Formula  System  Theory  Remark  Result
As vacancy near the As-terminated GaAs(001)/Al₂O₃ interface  9.4 Å into the GaAs from interface 1, the upper As-terminated (001) face of GaAs against Al2O3, at a site bonded to 4 Ga  HSE06  one site in one model; the defect moves or rebonds away from this site; this method missed its lab check  isotropic hyperfine coupling constant A_iso of the 69Ga nucleus with the most spin density, charge state -2 620.7 MHz
N vacancy with added H near the interface of SiO₂ on the polar faces of Al₀.₂₅Ga₀.₇₅N  1.3 Å from interface 1 on the Al₀.₂₅Ga₀.₇₅N side, metal-face Al₀.₂₅Ga₀.₇₅N(0001) in contact with SiO₂  HSE06  one site in one model; the passivant doesn't stay bonded at the defect; its depth differs with its charge; this method missed its lab check  isotropic hyperfine coupling constant A_iso of the 69Ga nucleus with the most spin density, charge state +1 2966.7 MHz
•Al≡N3 dangling bond with the Al replaced by Si, near the interface of Si₃N₄ on polar-face Al₀.₂₅Ga₀.₇₅N  0.7 Å from interface 1 on the Al₀.₂₅Ga₀.₇₅N side, metal-face Al₀.₂₅Ga₀.₇₅N(0001) in contact with Si₃N₄  HSE06  one site in one model; this method missed its lab check  isotropic hyperfine coupling constant A_iso of the 69Ga nucleus with the most spin density, charge state -1 3656.1 MHz
C_O-H complex near the a-Al₂O₃/a-InGaZnO₄ interface  at a depth of 2.8 Å in amorphous InGaZnO₄ from interface 1  HSE06  one site in one model; its depth differs with its charge; this method missed its lab check  isotropic hyperfine coupling constant A_iso of the 69Ga nucleus with the most spin density, charge state +4 1811.3 MHz
an N vacancy near the interface of Al2SiO5 on GaN(0001)  0.8 Å into the GaN from interface 2, the N face, (000-1), of GaN against Al2SiO5, at a site bonded to 3 Ga + 1 Si  HSE06  one site in one model; this method missed its lab check  isotropic hyperfine coupling constant A_iso of the 69Ga nucleus with the most spin density, charge state +2 398.0 MHz